As3Be4Rb (P4/mmm), in the CsBe4As3 lattice by PBEsol+D3(BJ) -> theoretical band-gap energy 0.61 eV
Ca4Ni4Cd (C2/m) by r2SCAN -> theoretical band-gap energy 0.00 eV
Ba4BrGeITe (Imma), 100% unlike-species pairs, Imma ordering by GW (G₀W₀@HSE06) (remark: doubtful: the k-mesh, or the interpolation on it, may be too coarse) -> theoretical band-gap energy 0.20 eV
Mg3STe4Zn2 (R3m) by HISS -> theoretical band-gap energy 2.01 eV
InPd3Zn2 (P4/mmm), [100] axis strained by -3.6%, remaining dimensions unchanged by PBEsol -> theoretical band-gap energy 0.00 eV
C9H5F3MoO3 (P1), at 8 GPa by DD-r²SCANH -> theoretical band-gap energy 5.50 eV
silicon diselenide (Fd-3m) by r2SCAN -> theoretical band-gap energy 0.00 eV [measured: SiSe2 (phase not stated): band gap = 2.4 eV]
CoRh2Ta (Ama2) by HSE12 -> theoretical band-gap energy 0.00 eV
CoNi6PtSi8 (Pm) by r²SCAN+rVV10 -> theoretical band-gap energy 0.00 eV
Rb2GeSb2 (Ibam), on the lattice of Rb2SnSb2 by rVV10 -> theoretical band-gap energy 0.27 eV
Pd2Zn3 (P-3m1), +1% biaxial strain in the (0001) plane by SCAN -> theoretical band-gap energy 0.00 eV
Ag3Au4CdIn (P1) by PBEsol -> theoretical band-gap energy 0.00 eV
Br2GeI (C2/m), at a pressure of 2 GPa by LDA -> theoretical band-gap energy 1.87 eV
B3La2V2 (C2/m) by r2SCAN -> theoretical band-gap energy 0.00 eV
BaGe3Te4 (Pm), +1.5% biaxial strain in the (100) plane, other dimensions held by HSE06 -> theoretical band-gap energy 0.89 eV
O3Sr2Y (P-3m1), 33% unlike-species pairs, P-3m1 ordering by HISS+SOC -> theoretical band-gap energy 0.00 eV
Cr2Ni2AgAu3 (Fmmm), on the lattice of Cr2Pd2AgAu3 by PBEsol -> theoretical band-gap energy 0.00 eV
IrN2 (P21/c), -2.25% biaxial strain in the (100) plane, other dimensions held by HSEsol -> theoretical band-gap energy 1.13 eV
C3H3BrN2O3 (P21/m) by RS-DDH -> theoretical band-gap energy 5.99 eV
Pb2SSe, freestanding sheet by HSEsol -> theoretical band-gap energy 1.82 eV
N2PbZr (I-42d), in the BaZrN2 lattice by HSE06 -> theoretical band-gap energy 1.43 eV
S5SeTeZn7 (R3m) by HSE06 -> theoretical band-gap energy 1.21 eV
AgCuS4SiZn (I-4) by revTPSS -> theoretical band-gap energy 1.24 eV
Au3Li3Mn2 (Pmmm) by r2SCAN (remark: not the ground state) -> theoretical band-gap energy 0.00 eV